crystal; system; functional; effective coordination number of Li; mean bond length of Li [Å]; effective coordination number of Hf; mean bond length of Hf [Å]; effective coordination number of O; mean bond length of O [Å]
O-deficient, Li-doped monoclinic HfO2 (P21/c), 6.25% of cation sites holding Li and 4.69% of O sites empty for charge neutrality; zero stress, one Hf30Li2O61 special quasirandom structure (SQS); r²SCAN+rVV10; 4.7; 2.074; 6.5; 2.114; 3.4; 2.116